MACE-MPA-0 (machine-learned potential) predicts that cubic perovskite strontium zirconate (biaxially strained by +1% in the (111) plane) has an E$_{strained}$ − E$_{unstrained}$ of 2.434 meV/atom and a mean in-plane stress (negative in compression) of 2.622 GPa.
PBE predicts that TiO$_2$ (titanium dioxide) (space group Pnma) (biaxially strained by +1% in the (010) plane) has an E$_{strained}$ − E$_{unstrained}$ of 1.873 meV/atom and a mean in-plane stress (negative in compression) of 1.945 GPa.
SevenNet-0 (machine-learned potential) gives beta-manganese pyrovanadate (uniaxial strain ε = +1.5% along [100]) an E$_{strained}$ − E$_{unstrained}$ of 0.320 meV/atom and a uniaxial stress (tension positive) of 0.526 GPa.
vdW-DF2 gives ordered LiCl$_{0.75}$Br$_{0.25}$ (space group Cmmm) (uniaxial strain ε = -3% along [100]) an E$_{strained}$ − E$_{unstrained}$ of 3.014 meV/atom and a uniaxial stress (tension positive) of -1.763 GPa.
MACE-MPA-0 (machine-learned potential) predicts that Sc$_5$AlN$_6$ (space group C2/m) (uniaxial strain ε = +1% along [100]) has an E$_{strained}$ − E$_{unstrained}$ of 1.176 meV/atom and a uniaxial stress (tension positive) of 3.380 GPa.
PBEsol gives InWO$_3$ (space group Pm$\bar{3}$m) (uniaxial strain ε = -0.75% along [001]) an E$_{strained}$ − E$_{unstrained}$ of 0.832 meV/atom and a uniaxial stress (tension positive) of -2.715 GPa.
PET-OMAD-S (machine-learned potential) predicts that a sheet of TaWS$_3$Se (in-plane uniaxial ε = +1%, ⊥ shortest lattice translation) has an E$_{strained}$ − E$_{unstrained}$ of 0.893 meV/atom and a uniaxial membrane stress (negative in compression) of 0.933 N/m.
PBE predicts that ordered Sn$_{0.5}$Ge$_{0.5}$O$_2$ (space group Pmn2$_1$) (biaxially strained by -0.8% in the (001) plane) has an E$_{strained}$ − E$_{unstrained}$ of 1.454 meV/atom and a mean in-plane stress (negative in compression) of -2.409 GPa.
PET-OMAD-S+D3(BJ) (machine-learned potential) predicts that LiSbO$_3$ (lithium antimonate) (space group R$\bar{3}$) (biaxially strained by -3% in the (11$\bar{2}$0) plane) has an E$_{strained}$ − E$_{unstrained}$ of 10.39 meV/atom and a mean in-plane stress (negative in compression) of -5.354 GPa.
LDA predicts that InAlAsSb (space group P3m1) (biaxially strained by +0.75% in the (10$\bar{1}$0) plane) has an E$_{strained}$ − E$_{unstrained}$ of 1.047 meV/atom and a mean in-plane stress (negative in compression) of 0.801 GPa.
PET-MAD-S 1.6 (machine-learned potential) predicts that TiVGe$_4$ (space group F222) (uniaxial strain ε = -0.8% along [100]) has an E$_{strained}$ − E$_{unstrained}$ of 0.482 meV/atom and a uniaxial stress (tension positive) of -1.314 GPa.
PBEsol predicts that rhombohedral Sb (space group R-3m) (+1% biaxial strain in the (0001) plane) has an E$_{strained}$ − E$_{unstrained}$ of 1.885 meV/atom and a mean in-plane stress (negative in compression) of 0.988 GPa.
SevenNet-0 (machine-learned potential) gives ordered Ga$_{0.5}$Al$_{0.5}$N (space group P4/mmm) (biaxially strained by +0.8% in the (001) plane) an E$_{strained}$ − E$_{unstrained}$ of 0.876 meV/atom and a mean in-plane stress (negative in compression) of 1.984 GPa.
PBEsol predicts that Y$_2$Si$_2$O$_7$ (yttrium disilicate) (space group P2$_1$/m) (uniaxial strain ε = -2% along [100]) has an E$_{strained}$ − E$_{unstrained}$ of 1.726 meV/atom and a uniaxial stress (tension positive) of -2.077 GPa.
PBEsol gives Y$_2$SSe$_2$ (space group P$\bar{6}$m2) ((0001)-plane biaxial strain: +2%, cell clamped out of plane) an E$_{strained}$ − E$_{unstrained}$ of 11.41 meV/atom and a mean in-plane stress (negative in compression) of 3.086 GPa.
PET-MAD-S 1.6 (machine-learned potential) predicts that ScBSe$_3$ (space group I$\bar{4}$m2) ((001)-plane biaxial strain: +3%, cell clamped out of plane) has an E$_{strained}$ − E$_{unstrained}$ of 23.87 meV/atom and a mean in-plane stress (negative in compression) of 5.746 GPa.